We ran scalar-relativistic CCSD(T) on a single gas-phase pair of neutral I and Hg atoms (lowest electronic state found, relative to the separate atoms) (remark: not checked against measurements) and found that its V(r = 1.6 Å) is 28.50 eV, its V(r = 1.8 Å) is 12.20 eV, its V(r = 2 Å) is 4.773 eV, its V(r = 2.2 Å) is 1.456 eV, its V(r = 2.4 Å) is 0.080 eV and its V(r = 2.6 Å) is -0.386 eV.
We ran RPBE//rev-vdW-DF2 on the dissociation of adsorbed HCOOH into adsorbed HCOO and H on CO-precovered Rh(111) (6.0 CO per nm²) (1.01 nm² cell) (remark: the clean surface's value is doubtful) and found that its ΔE_a,app (covered − clean), with gas-phase reference states is 0.18 eV.